alpha-AlTi3C2, +2% axial strain in the [11-20] direction
functional: GGA-PBE
length of lattice vector c: 18.59 angstrom
mass density: 4.165 g/cm^3
⟨dNN⟩: 2.231 angstrom
shortest C nearest-neighbour distance: 2.072 angstrom
first-shell C bond distance (max.): 2.218 angstrom
average Poisson strain: -0.361 %
experiment: unstrained AlTi3C2 (P63/mmc): a = 3.08, c = 18.58 Å; unstrained AlTi3C2 (hexagonal, P63/mmc): density = 4.25 g/cm³

InBAl4N6 [#8]
functional: GGA-PBE
electron band mass: 0.34 m_0

V4ZrCN4 [R3m], at 7.5 GPa
functional: GGA-PBE
average DOS within approximately ±0.2 eV of the Fermi level: 0.670 states/eV per atom

MnFe2CoPt8 [Pmm2]
functional: GGA-PBE
mass density: 16.90 g/cm^3
⟨dNN⟩: 2.701 angstrom
lattice parameter a: 3.874 angstrom
cell length b: 3.879 angstrom
length of lattice vector c: 11.68 angstrom
average Pt-site bond length (12 nearest neighbors): 2.750 angstrom

alpha-LiAlO2 [R-3m], +1% uniaxial strain along [0001]
functional: PBEsol+D3(BJ)
remark: without LO-TO splitting
highest-frequency Γ mode without LO–TO splitting: 729 cm^-1

ZnBaPF [#129]
functional: GGA-PBE
θD from elastic constants: 293.8 K

FeZnAgF6 [#150]
functional: r²SCAN
maximum local spin moment: 4.270 μ_B

Ti8Si5Ge3 [#6]
functional: MACE-MPA-0 (machine-learned potential)
average volume per atom: 15.2 A^3/atom

In3GaP4 [I-43m]
functional: DFT-LDA
remark: doubtful: it includes the strain energy of another functional's geometry
formation enthalpy: 0.14 eV/atom

LuGaO3 [#161]
functional: DFT-LDA
remark: doubtful: it includes the strain energy of another functional's geometry
formation enthalpy: -2.99 eV/atom

L10 PdFe [#123], under an applied pressure of 1.5 GPa
functional: AM05
calculated bandgap: 0.00 eV

Hf2PbSrO6 [#25]
functional: MACE-MPA-0 (machine-learned potential)
remark: without LO-TO splitting
highest-frequency Γ mode without LO–TO splitting: 773 cm^-1